removal of CF<sub>3</sub> from gaseous GeH<sub>3</sub>(CF<sub>3</sub>) to leave GeH<sub>3</sub> / r2SCAN-D4//ωB97X-D3(BJ) (remark: not checked against measurements) / bond dissociation energy at 0 K: 3.02 eV
amorphous phase of Si<sub>3</sub>N<sub>4</sub>, one Ar atom, diffusion bottleneck of a single cell, in an Si7N7 ring, centered 1.15 Å from the closest atom of the guest-free glass, closest contact d(Ar–N) = 2.51 Å / r2SCAN+rVV10 (remark: a learned potential made the glass; bonds of the glass change; a lower path may be missing) / hop distance over the barrier: 4.4 Å / max. net displacement of a matrix atom in the diffusion jump: 0.5 Å / E<sub>m</sub> of that single hop from its higher-energy site (coarser settings): 0.44 eV / single-jump E<sub>a</sub> from the more stable side (coarser settings): 2.23 eV
gas-phase reaction TeH(NMe2) → Te + HNMe2 / ωB97M(2)//PBE0-D3(BJ) (remark: not checked against measurements; the products need a change of spin) / enthalpy of activation at 298 K (one step): 136.0 kJ/mol
interstitial O in amorphous In-Zn oxide (In:Zn = 5:1), at a site where it rests at charge 0 as a peroxide ion, with O bonded to In at 2.13 Å, In at 2.21 Å, and O bonded to In at 2.14 Å, In at 2.33 Å, In at 2.63 Å / r2SCAN (remark: a learned potential made the glass; not checked against measurements, and a related check on crystals missed; one site in one model) / charge-state transition level (0/2-) referenced to the VBM: 0.52 eV
SiF<sub>2</sub>N(CH<sub>3</sub>)<sub>2</sub>* dissociation to SiFN(CH<sub>3</sub>)<sub>2</sub>* + F* on the NiSi(111) surface exposing both Ni and Si / optB88-vdW//rev-vdW-DF2 (remark: the same calculation in rev-vdW-DF2 missed its lab check; no saddle, as the path falls straight to the products) / E<sub>max</sub>(proposed path) − E(adsorbed reactant): 0.79 eV
gas-phase dissociation GaH2(SMe) → GaH(SMe) + H / B2GP-PLYP-D3(BJ)//ωB97X-D3(BJ) (remark: not checked against measurements) / bond dissociation energy at 0 K: 3.29 eV
gaseous GaF3(CO), name: carbonyltrifluorogallium / ωB97M-V//ωB97X-D3(BJ) (remark: not checked against measurements; DFT may falsely share the charge between the ion's pieces) / adiabatic ionization energy (cation is a weakly bound complex of fragments): 12.41 eV
gaseous Mo(CO)5(CNMe), name: pentacarbonyl(methyl isocyanide)molybdenum / B2GP-PLYP-D3(BJ)//ωB97X-D3(BJ) / vertical ionization energy: 7.87 eV
Si dangling bond (backed by three N) with added H near the interface of SiO2 on Si3N4 (model 2), a-Si<sub>3</sub>N<sub>4</sub> side of interface 1, d = 2.3 Å / r2SCAN (remark: one site in one model; shallow levels aren't counted; a lower structure may be missing) / charge state stable throughout the band gap of amorphous Si<sub>3</sub>N<sub>4</sub>: 0.00 e
surface reaction CHCHCHCCH* + O* ⟶ CHCCHCHC* + OH* on the Ru(10-11) slab / rev-vdW-DF2 / C-H bond length in the transition state (breaking bond): 1.39 Å / H-O separation at the saddle point for the nascent bond: 1.35 Å / magnitude of the imaginary frequency at the transition state in the rigid-slab approximation: 1464 cm-1 / total net Bader charge of the adsorbed species in the TS geometry: -1.66 e / zero-point energy correction to the forward activation energy: -0.11 eV
fragmentation of adsorbed CH<sub>2</sub>C(CH<sub>2</sub>)N into CH<sub>2</sub>CN and CH<sub>2</sub> adspecies on Si-terminated CoSi<sub>2</sub>(111) / r2SCAN+rVV10//rev-vdW-DF2 (remark: the same calculation in rev-vdW-DF2 missed its lab check) / intrinsic activation energy of the surface step, from the adsorbed reactant: 1.73 eV
gaseous TiCl2Br2, name: dibromodichlorotitanium / ωB97M-V//ωB97X-D3(BJ) / E(cation//cation) − E(cation//neutral): -0.49 eV / negative-ion energy change on relaxing from the neutral's geometry: -0.53 eV
CH<sub>3</sub>C(C)CH<sub>3</sub> adsorbed on the Al/Co termination of CoAl(110) / rev-vdW-DF2 / net atoms-in-molecules (AIM) charge of the adsorbate: -0.79 e / ΔΦ upon adsorption (1 adsorbate per 0.91 nm²): -0.70 eV / highest harmonic vibrational frequency of the adsorbate: 2996 cm-1
Ti_6 cluster on α-cristobalite SiO<sub>2</sub>(101) with 4.9 single silanols per nm² / r2SCAN+rVV10 (remark: this method missed its lab check; reactions weren't searched for, so a lower one may exist) / energy of the surface-bond-breaking configuration relative to the lowest-energy intact configuration: -6.72 eV
a-InGaZnO (In:Ga:Zn = 5:1:6), O atom (bonded to 2 In, 1 Ga and 1 Zn; 3.56 Å from the defect) at interstitial H (charge +1; as a hydroxyl; nearest metals Zn at 2.6 Å, Ga at 2.7 Å, Zn at 2.8 Å, Zn at 2.8 Å and In at 2.9 Å) / LAK on r2SCAN geometries (remark: such values missed their lab check; a learned potential made the glass) / ¹⁷O C_Q: 1.53 MHz
diamond cubic elemental silicon (Fd-3m), substitutional S dopant (S<sub>Si</sub>), charge state +2, free-carrier scattering neglected / r2SCAN + T-matrix and Boltzmann transport (remark: this method missed its lab check on dopants that give free carriers) / defect concentration for a 10% reduction in lattice thermal conductivity at 300 K: 2.8e+19 per cm³ / defect concentration for a 50% reduction in lattice thermal conductivity at 300 K: 5e+20 per cm³
reaction MoCp(CO)2(NO)* → Mo(cyclo[CCHCHCHCH])(CO)2(NO)* + H* on Mo(110) precovered with 1.1 (Cp) per nm², in-plane cell area 1.75 nm² / harmonic transition-state theory on r2SCAN+rVV10//rev-vdW-DF2 (remark: the same calculation in rev-vdW-DF2 missed its lab check on clean surfaces' barriers; it may split as it lands; the barrier may be too high, as the path starts above the reactants' lowest state; may be too fast, as any rise to the separated fragments isn't counted) / log10 of the rate constant of the forward reaction in s⁻¹ at 200 °C: -9.8 / log10 of the rate constant of the forward reaction in s⁻¹ at 300 °C: -5.9 / log10 of the rate constant of the forward reaction in s⁻¹ at 400 °C: -3.2
monoclinic hafnium(IV) oxide, defect pair of a N-on-O substitution and a Sn-on-Hf substitution (N<sub>O</sub>–Sn<sub>Hf</sub>), charge state +4, 3-fold coordinated O site, C1 symmetry / HSE06 at r2SCAN's lattice / average N–O bond length over 2 bonds to the defect N: 1.343 Å
the gas-phase silylation WF6 + Si2H6 → W(SiH3)F5 + SiH3F / PBE0-D3(BJ)//ωB97X-D3(BJ) (remark: not checked against measurements) / heat of reaction ΔH at 298 K: 44.9 kJ/mol
a free-standing (111) film of 5 cation layers cut from polar orthorhombic (Pca21) Hf0.5Zr0.5O2, polar axis c, Hf and Zr in alternate planes, with 1 × (O replaced by N on the positive face and O replaced by F on the negative face) per 45 Å² cell / PBEsol on r2SCAN+rVV10 geometries (remark: not checked against measurements) / E<sub>surf</sub> (mean of both faces, relative to the crystal and free HF and NH3 and H2O at 0 K): 1.35 J/m2 / energy relative to the bulk monoclinic (P21/c) phase and free HF and NH3 and H2O at 0 K: 437.8 meV per cation / bulk energy of the parent phase with respect to monoclinic P21/c bulk: 55.2 meV per cation / energy change from the bare film (per pair of charges put on the faces, taking up HF and NH3 and giving off H2O, negative if favorable): 0.000 eV / vacuum level difference between the polar faces (positive minus negative): -0.26 eV
aqueous VO(OH)<sub>2</sub>-OVO(OH)<sub>2</sub> + OH⁻ reaction (V–O cleavage, V<sub>2</sub>O<sub>5</sub> cluster model), with 3 extra water molecules treated explicitly, 1 mol L⁻¹ etchant, via hydrolysis / ωB97M-V/SMD//B3LYP-D4 (remark: this method missed its lab check; the metal has fewer neighbors than in many solids, so may react far more easily than its film; the metal may hold too few waters; ωB97M-V's barriers on metals are below measured ones; forms with a further bridge, which can be much lower, were left out) / Gibbs free energy barrier at 25 °C (largest rise from the reactants or any preceding minimum): 40.1 kJ/mol / log10 k (Eyring, per bond, k in s⁻¹, 25 °C, 1 M etchant): 5.8
niobium monophosphide (I4<sub>1</sub>md), unsupported nanowire of diameter 1.25 nm with its axis along [110], made, modeled as a periodic Nb<sub>18</sub>P<sub>18</sub> cell of 36 atoms / RPBE on rescaled r2SCAN geometries (remark: partly reconstructed from the ideal cut; functionals differ widely on its moments; its moments gain little, and may vanish with more k-points) / g(E<sub>F</sub>), electronic density of states per atom at the Fermi level: 0.392 states/(eV atom)
one Ru adatom on free-standing monolayer h-BN with a Stone-Wales defect, adsorption site on approach from below / r2SCAN+rVV10 (remark: the atom heals the defect) / q<sub>Bader</sub>(Ru): 0.23 e / μ_Ru (Hirshfeld): 1.85 μB / net magnetic moment (spin): 2 μB / nearest-neighbour Ru–B distance: 2.29 Å / nearest-neighbour Ru–N distance: 2.36 Å
pair of neutral Sr and Os atoms in vacuum, lowest state identified, spin-unrestricted SCF / scalar-relativistic Hartree-Fock (remark: unlike r2SCAN's) / excess of α over β electrons at an interatomic distance of 2.2 Å: 4